Simulation summary

Within N12, Cu2AgPS4 (I-42m, No. 121) is found to have a Voigt–Reuss–Hill shear modulus of 28.14 GPa, a modulus of elasticity (Hill average) of 75.18 GPa, an elastic constant C11 of 104.9 GPa, an elastic constant C12 of 66.69 GPa and an elastic constant C13 of 63.58 GPa.
ZnGaSnAs3 (Imm2) was studied in r2SCAN, where its Voigt–Reuss–Hill shear modulus equals 37.73 GPa, its modulus of elasticity (Hill average) equals 94.69 GPa, its Poisson's ratio (Hill) equals 0.255, its polycrystalline longitudinal sound velocity equals 4.609 km s⁻¹ and its shear sound speed (polycrystalline) equals 2.643 km s⁻¹.
Sc3AsS3 (P21/m, No. 11) was studied in PET-MAD-S 1.6 (machine-learned potential), where its Voigt–Reuss–Hill shear modulus equals 41.50 GPa, its modulus of elasticity (Hill average) equals 105.9 GPa, its Poisson's ratio (Hill) equals 0.276, its polycrystalline longitudinal sound velocity equals 6.182 km s⁻¹, its shear sound speed (polycrystalline) equals 3.437 km s⁻¹ and its Debye temperature (elastic) equals 415.3 K.
Within EAM (force field), Pt5Co (Cmmm, No. 65) is found to have a Voigt–Reuss–Hill shear modulus of 76.97 GPa, a modulus of elasticity (Hill average) of 212.0 GPa, a Poisson's ratio (Hill) of 0.377, a polycrystalline longitudinal sound velocity of 4.417 km s⁻¹, a shear sound speed (polycrystalline) of 1.962 km s⁻¹ and a Debye temperature (elastic) of 271.4 K.
Within PET-MAD-S 1.6+D3(BJ) (machine-learned potential), HgCu2SiS4 (I-42m, No. 121) is found to have a Voigt–Reuss–Hill shear modulus of 27.81 GPa, a modulus of elasticity (Hill average) of 74.64 GPa, an elastic constant C11 of 105.0 GPa, an elastic constant C12 of 72.18 GPa, an elastic constant C13 of 65.99 GPa and an elastic constant C33 of 93.53 GPa.
Within MACE-MPA-0 (machine-learned potential), HfAg2Rb2Se4 (C222, No. 21) is found to have a Voigt–Reuss–Hill shear modulus of 9.32 GPa, a modulus of elasticity (Hill average) of 24.23 GPa, a Poisson's ratio (Hill) of 0.300, a polycrystalline longitudinal sound velocity of 2.520 km s⁻¹, a shear sound speed (polycrystalline) of 1.347 km s⁻¹ and a Debye temperature (elastic) of 141.6 K.
Within SevenNet-0 (machine-learned potential), CaRb2F2I2 (I4/mmm, No. 139) is found to have a Voigt–Reuss–Hill shear modulus of 9.06 GPa, a modulus of elasticity (Hill average) of 22.97 GPa, an elastic constant C11 of 37.55 GPa, an elastic constant C12 of 22.72 GPa, an elastic constant C13 of 7.65 GPa and an elastic constant C33 of 16.94 GPa.
silver zinc tin sulfide (Ama2, No. 40) was studied in MACE-MPA-0 (machine-learned potential), where its Voigt–Reuss–Hill shear modulus equals 14.42 GPa, its modulus of elasticity (Hill average) equals 39.55 GPa, its max. Γ phonon freq. (computed cell) equals 336.6 cm^-1, its total energy with respect to the I-42m-ordered phase equals 10.04 meV per atom, its Poisson's ratio (Hill) equals 0.371 and its polycrystalline longitudinal sound velocity equals 3.892 km s⁻¹.
Within PET-OMat-S (machine-learned potential), Au3Ta (Pm-3m, No. 221) is found to have a Voigt–Reuss–Hill shear modulus of 19.07 GPa, a modulus of elasticity (Hill average) of 54.84 GPa, an elastic constant C11 of 166.1 GPa, an elastic constant C12 of 136.8 GPa, an elastic constant C44 of 22.76 GPa and a Poisson's ratio (Hill) of 0.438.
NbCo6Cu5 (Cmmm) was studied in SevenNet-l3i5 (machine-learned potential), where its Voigt–Reuss–Hill shear modulus equals 62.92 GPa, its modulus of elasticity (Hill average) equals 170.6 GPa, its Poisson's ratio (Hill) equals 0.355, its polycrystalline longitudinal sound velocity equals 5.590 km s⁻¹, its shear sound speed (polycrystalline) equals 2.648 km s⁻¹ and its Debye temperature (elastic) equals 389.8 K.
Within PET-OMat-S (machine-learned potential), Sn2ZnFeO6 (R3, No. 146) is found to have a Voigt–Reuss–Hill shear modulus of 40.07 GPa, a modulus of elasticity (Hill average) of 109.7 GPa, an elastic constant C11 of 255.6 GPa, an elastic constant C12 of 129.9 GPa, an elastic constant C13 of 85.53 GPa and an elastic constant C33 of 178.9 GPa.
Within r2SCAN+D3(BJ), C6Cl6 (P21/c) is found to have a Voigt–Reuss–Hill shear modulus of 5.55 GPa, a modulus of elasticity (Hill average) of 14.27 GPa and a Poisson's ratio (Hill) of 0.287.
Within EAM (force field), CuPd3Co4 (Immm, No. 71) is found to have a Voigt–Reuss–Hill shear modulus of 54.72 GPa, a modulus of elasticity (Hill average) of 148.3 GPa, a Poisson's ratio (Hill) of 0.355, a polycrystalline longitudinal sound velocity of 4.922 km s⁻¹, a shear sound speed (polycrystalline) of 2.334 km s⁻¹ and a Debye temperature (elastic) of 334.4 K.
Mo3Nb2 (R-3m, No. 166) was studied in MACE-MPA-0 (machine-learned potential), where its Voigt–Reuss–Hill shear modulus equals 89.87 GPa, its modulus of elasticity (Hill average) equals 242.8 GPa, its elastic constant C11 equals 387.1 GPa, its elastic constant C12 equals 201.8 GPa, its elastic constant C13 equals 229.4 GPa and its elastic constant C33 equals 348.8 GPa.
Within SevenNet-l3i5 (machine-learned potential), SnAuSb (P3m1, No. 156) is found to have a Voigt–Reuss–Hill shear modulus of 9.87 GPa, a modulus of elasticity (Hill average) of 27.91 GPa, an elastic constant C11 of 63.13 GPa, an elastic constant C12 of 47.23 GPa, an elastic constant C13 of 51.47 GPa and an elastic constant C33 of 66.16 GPa.
La2CdS4 (Fd-3m) was studied in SevenNet-0 (machine-learned potential), where its Voigt–Reuss–Hill shear modulus equals 18.14 GPa, its modulus of elasticity (Hill average) equals 48.37 GPa, its elastic constant C11 equals 69.23 GPa, its elastic constant C12 equals 37.85 GPa, its elastic constant C44 equals 19.99 GPa and its Poisson's ratio (Hill) equals 0.333.
Within PET-OMat-S (machine-learned potential), TaMg5O6 (C2/m, No. 12) is found to have a Voigt–Reuss–Hill shear modulus of 29.09 GPa, a modulus of elasticity (Hill average) of 81.59 GPa, a Poisson's ratio (Hill) of 0.402, a polycrystalline longitudinal sound velocity of 5.762 km s⁻¹, a shear sound speed (polycrystalline) of 2.329 km s⁻¹ and a Debye temperature (elastic) of 361.1 K.
Sr3B2O6 (R-3c, No. 167) was studied in PBEsol, where its Voigt–Reuss–Hill shear modulus equals 28.16 GPa, its modulus of elasticity (Hill average) equals 75.74 GPa, its elastic constant C11 equals 193.4 GPa, its elastic constant C12 equals 106.0 GPa and its elastic constant C13 equals 42.52 GPa.
Li7Nb12O24 (P-1) was studied in MACE-MPA-0 (machine-learned potential), where its Voigt–Reuss–Hill shear modulus equals 72.13 GPa, its modulus of elasticity (Hill average) equals 186.5 GPa, its Poisson's ratio (Hill) equals 0.293, its polycrystalline longitudinal sound velocity equals 6.899 km s⁻¹, its shear sound speed (polycrystalline) equals 3.735 km s⁻¹ and its Debye temperature (elastic) equals 548.8 K.
Within PET-OMat-S (machine-learned potential), TiRu4W3 (I4/mmm, No. 139) (on the lattice of Nb3Ru4Ti) is found to have a Voigt–Reuss–Hill shear modulus of 66.98 GPa, a modulus of elasticity (Hill average) of 181.8 GPa, an elastic constant C11 of 300.6 GPa, an elastic constant C12 of 127.6 GPa, an elastic constant C13 of 197.1 GPa and an elastic constant C33 of 268.1 GPa.
Within PET-MAD-S 1.6 (machine-learned potential), Al7As3Sb4 (R3, No. 146) is found to have a Voigt–Reuss–Hill shear modulus of 32.57 GPa, a modulus of elasticity (Hill average) of 82.04 GPa, an elastic constant C11 of 106.1 GPa, an elastic constant C12 of 35.35 GPa, an elastic constant C13 of 28.55 GPa and an elastic constant C33 of 114.8 GPa.
Within MACE-MPA-0+D3(BJ) (machine-learned potential), TeSbCl (P3m1, No. 156) is found to have a Voigt–Reuss–Hill shear modulus of 9.37 GPa, a modulus of elasticity (Hill average) of 24.50 GPa, an elastic constant C11 of 47.26 GPa, an elastic constant C12 of 18.63 GPa, an elastic constant C13 of 11.67 GPa and an elastic constant C33 of 24.78 GPa.
YMg4La3 (P4/mmm, No. 123) was studied in WC, where its Voigt–Reuss–Hill shear modulus equals 23.20 GPa, its modulus of elasticity (Hill average) equals 58.36 GPa, its elastic constant C11 equals 52.69 GPa, its elastic constant C12 equals 34.34 GPa, its elastic constant C13 equals 33.70 GPa and its elastic constant C33 equals 52.64 GPa.
Ag4Zn2TiGeTe8 (C2) was studied in SevenNet-0 (machine-learned potential), where its Voigt–Reuss–Hill shear modulus equals 9.47 GPa, its modulus of elasticity (Hill average) equals 26.30 GPa, its Poisson's ratio (Hill) equals 0.389, its polycrystalline longitudinal sound velocity equals 3.057 km s⁻¹, its shear sound speed (polycrystalline) equals 1.303 km s⁻¹ and its Debye temperature (elastic) equals 138.5 K.